DFT results

A Ga atom (bonded to 6 O; 3.42 Å from the defect) at interstitial H (charge -1; as a hydroxyl; nearest metals In at 2.6 Å, In at 2.6 Å, Ga at 2.7 Å, In at 2.7 Å and Ga at 3.0 Å) in amorphous 3:2:1 indium-gallium-zinc oxide was studied in HSE06 on r²SCAN geometries (remark: such values missed their lab check; a learned potential made the glass; it may ionize in a larger cell; metals trap two of the electrons, and in HSE06 such forms are almost never as stable as charge +1), where its C_Q(⁷¹Ga) equals -15.9 MHz.
A Ga atom (bonded to 5 O at 1.83 to 2.03 Å) in amorphous Ga-Zn mixed oxide with a molar Ga-to-Zn ratio of 5:1 (quenched sample no. 5, free of defects) was studied in HSE06 on r²SCAN geometries (remark: such values missed their lab check; a learned potential made the glass), where its C_Q(⁷¹Ga) equals 18.5 MHz.
A Ga atom (bonded to 4 O; 3.59 Å from the defect) at an O vacancy with one H 2.9 Å away (charge -1; as H on metal; the missing O was bonded to 1 In and 2 Ga; the metals nearest to the vacant site are Ga at 1.4 Å, Ga at 1.6 Å, In at 2.2 Å, Ga at 2.8 Å and Ga at 3.5 Å) in amorphous 2:3:1 indium-gallium-zinc oxide was studied in HSE06 on r²SCAN geometries (remark: such values missed their lab check; a learned potential made the glass; metals trap two of the electrons, and in HSE06 such forms are almost never as stable as charge +1), where its C_Q(⁷¹Ga) equals 21.1 MHz.
Within r2SCAN meta-GGA, a Ga atom (bonded to 4 O; 3.51 Å from the defect) at an O vacancy (charge +2; the missing O was bonded to 2 Ga and 1 Zn; nearest metals Zn at 1.9 Å, Ga at 1.9 Å, Ga at 3.0 Å, Zn at 3.3 Å and Ga at 3.5 Å) in amorphous Ga-Zn mixed oxide with a molar Ga-to-Zn ratio of 2:1 (remark: such values missed their lab check; a learned potential made the glass; the sign means little, as η is near 1) is found to have a C_Q(⁷¹Ga) of 16.5 MHz and an EFG asymmetry parameter η of 0.97.
A Ga atom (with a share of the trapped electrons; neighbours O at 1.92, 1.92 and 1.99 Å; nearest metal In at 2.72 Å; 2.61 Å from the defect) at interstitial H (charge -1; as a hydroxyl; nearest metals Ga at 2.3 Å, Ga at 2.4 Å, In at 2.5 Å, Ga at 2.6 Å and In at 2.9 Å) in amorphous In-Ga-Zn oxide (In:Ga:Zn = 1:2:1) was studied in r2SCAN meta-GGA (remark: such values missed their lab check; a learned potential made the glass; metals trap two of the electrons, and in HSE06 such forms are almost never as stable as charge +1; includes a lasting rearrangement of the glass), where its C_Q(⁷¹Ga) equals 24.0 MHz and its EFG asymmetry parameter η equals 0.64.
A Ga atom (bonded to 5 O; 2.93 Å from the defect) at interstitial H (charge -1; as H on metal; nearest metals Ga at 1.6 Å, Ga at 1.8 Å, Ga at 2.8 Å, Ga at 2.9 Å and Ga at 3.0 Å) in non-crystalline Ga2O3 was studied in LAK on r²SCAN geometries (remark: such values missed their lab check; a learned potential made the glass; usually not the lowest form at this charge), where its C_Q(⁷¹Ga) equals 28.6 MHz.
A Ga atom (bonded to 4 O; 3.45 Å from the defect) at interstitial H (charge +1; as a hydroxyl; nearest metals Ga at 2.4 Å, Ga at 2.4 Å, Ga at 2.8 Å, Zn at 3.0 Å and Ga at 3.1 Å) in amorphous 1:4:1 indium-gallium-zinc oxide was studied in r2SCAN meta-GGA (remark: such values missed their lab check; a learned potential made the glass), where its C_Q(⁷¹Ga) equals 18.6 MHz and its EFG asymmetry parameter η equals 0.64.
Within HSE06 on r²SCAN geometries, a Ga atom (bonded to 4 O at 1.82 to 1.87 Å) (the lower in coupling of 2 such) in amorphous In-Ga mixed oxide with a molar In-to-Ga ratio of 1:5 (quenched sample no. 3, free of defects) (remark: such values missed their lab check; a learned potential made the glass; the sign means little, as η is near 1) is found to have a C_Q(⁷¹Ga) of -16.0 MHz.
Within r2SCAN meta-GGA, a Ga atom (bonded to 5 O; to 4 O without the defect; 3.61 Å from the defect) at interstitial H (charge -1; as H on metal; nearest metals In at 1.8 Å, In at 2.0 Å, Ga at 2.7 Å, Ga at 2.9 Å and Ga at 3.0 Å) in amorphous In-Ga oxide (In:Ga = 1:2) (remark: such values missed their lab check; a learned potential made the glass; usually not the lowest form at this charge) is found to have a C_Q(⁷¹Ga) of -9.5 MHz and an EFG asymmetry parameter η of 0.63.
Within LAK on r²SCAN geometries, a Ga atom (bonded to 4 O; 2.92 Å from the defect) at an O vacancy with one H 2.4 Å away (charge -1; as H on metal; the missing O was bonded to 1 Ga and 2 Zn; the metals nearest to the vacant site are Ga at 1.4 Å, Zn at 1.6 Å, Zn at 1.7 Å, Ga at 3.3 Å and Ga at 3.4 Å) in amorphous Ga-Zn mixed oxide with a molar Ga-to-Zn ratio of 1:1 (remark: such values missed their lab check; a learned potential made the glass; metals trap two of the electrons) is found to have a C_Q(⁷¹Ga) of -15.2 MHz.